Computed values

Formula & Space group & Case & Method & Result \\
\hline
Mo$_2$S$_3$Se & Pmc2$_1$, No. 26 & isolated sheet, 4 layers & HSE06+D3 & average distance from each atom to its closest neighbor 2.400 Å; geometric thickness (center to center of the outermost atoms) 22.28 Å; average interlayer spacing 6.342 Å \\
Ga$_4$Mn & R-3m, No. 166 & Cr$_\text{Mn}$ center, 1 in 6 & PBEsol & electronic DOS in a window of about ±0.4 eV centered on the Fermi energy 0.379 states/eV per atom; degree of spin polarisation around E$_F$ 2.56 %; total spin magnetic moment of the cell 0.665 Bohr magnetons; maximum local spin moment 0.959 Bohr magnetons \\